Calculated properties

Within TASK, H interstitial near the o-HfO₂(100)/a-SiO₂ interface (z = 0.8 Å into a-SiO₂ (z = 0 at interface 2), nearest bonded atoms 1 O at q = +1 and 2 Hf at q = -1) (remark: one site in one model; shallow levels aren't counted; its depth differs with its charge) is found to have a favored charge state at E_F = E_V of orthorhombic HfO₂ of 1 e and a favoured charge state with the Fermi level at the conduction band edge of orthorhombic HfO₂ of -1 e.